Computed values

InAlGaBP4 in Pm; r²SCAN0 (remark: doubtful: it includes the strain energy of another functional's geometry); mixing enthalpy with respect to Amm2 InAl2BP4 and Amm2 InGa2BP4 0.172 meV atom⁻¹